We ran r2SCAN+rVV10 on Im-3m Fe(110) on Im-3m W(100), fit 4 and found that its work of separation per unit area is 5.22 J/m2, its closest atomic contact across the interface is 2.50 Å and its contact potential is 0.692 eV.
When Nb (110) on top of ZrO2 (101) (tetragonal zirconia type) is calculated with r2SCAN+rVV10 (remark: this method failed a lab check: a work of adhesion's change between two substrates), the interface separation energy is 2.12 J/m2, the effective work of adhesion min(W_sep, 2γ_metal) is 2.12 J/m2 and the wetting angle is 98.3 °.
When Fm-3m SrO(100) on P2/c ScNbO4(110) is calculated with r2SCAN+rVV10, the work of separation per unit area is 0.913 J/m2, the closest atomic contact across the interface is 1.92 Å and the interface dipole is -1.31 eV.
We ran r2SCAN+rVV10 on β-SiB3 (110) deposited on tetragonal AlGaAs2 (100) [zincblende (110)] and found that its work of separation per unit area is 1.81 J/m2, its closest atomic contact across the interface is 2.11 Å and its interface dipole is -0.804 eV.
When bcc Na (110) deposited on tetragonal Ni3P (100), coincidence cell 3 is calculated with r2SCAN+rVV10, the work of separation per unit area is 1.57 J/m2, the closest atomic contact across the interface is 2.76 Å and the contact potential is -1.88 eV.
When Fm-3m Au(111) on I4/mmm Sr2ZnN2(110) is calculated with r2SCAN+rVV10 (remark: this method failed a lab check: work of separation), the work of separation per unit area is 1.28 J/m2.
We ran r2SCAN+rVV10 on cubic SrO (100) deposited on hexagonal Li3P (0001), coincidence cell 2 and found that its work of separation per unit area is 1.12 J/m2, its closest atomic contact across the interface is 1.82 Å and its interface dipole is -0.804 eV.
When fcc Ag (110) deposited on tetragonal InGaP2 (100) [zincblende (110)] is calculated with r2SCAN+rVV10 (remark: this method failed a lab check: work of separation), the work of separation per unit area is 1.43 J/m2.
We ran r2SCAN+rVV10 on Co (0001) on top of orthorhombic perovskite-structured LaScO3 (100) (remark: this method failed a lab check: a work of adhesion's change between two substrates) and found that its interface separation energy is 1.47 J/m2, its effective work of adhesion min(W_sep, 2γ_metal) is 1.47 J/m2 and its wetting angle is 115 °.
We ran r2SCAN+rVV10 on cubic InP (111)B deposited on trigonal CaCd2P2 (0001) and found that its work of separation per unit area is 1.13 J/m2, its closest atomic contact across the interface is 2.45 Å and its interface dipole is 0.0407 eV.
We ran r2SCAN+rVV10 on cubic SrHg (110) deposited on cubic Mo3Si (110) and found that its work of separation per unit area is 2.22 J/m2, its closest atomic contact across the interface is 2.74 Å and its contact potential is -1.02 eV.
When C15 LuIr2 (111) deposited on hexagonal WSe2 (0001) is calculated with r2SCAN+rVV10 (remark: this method failed a lab check: work of separation), the work of separation per unit area is 1.06 J/m2.
When P21/c NdS2(100) on Pm-3m SrTiO3(100) is calculated with r2SCAN+rVV10, the work of separation per unit area is 0.953 J/m2, the closest atomic contact across the interface is 2.60 Å and the interface dipole is -0.384 eV.
We ran r2SCAN+rVV10 on cubic PbSe (100) deposited on tetragonal LaCuOS (001) and found that its work of separation per unit area is 0.926 J/m2, its closest atomic contact across the interface is 2.41 Å and its interface dipole is -0.294 eV.
We ran r2SCAN+rVV10 on orthorhombic Zn2SnO4 (010) [spinel (110)] deposited on cubic CdS (110) and found that its work of separation per unit area is 1.36 J/m2, its closest atomic contact across the interface is 2.20 Å and its interface dipole is -0.196 eV.
When Ag (001) on top of Ta-ended TaN (10−12) (tungsten carbide type) is calculated with r2SCAN+rVV10, the interface separation energy is 2.66 J/m2, the effective work of adhesion min(W_sep, 2γ_metal) is 2.59 J/m2, the wetting angle is 0 ° and the metal–substrate distance is 1.86 Å.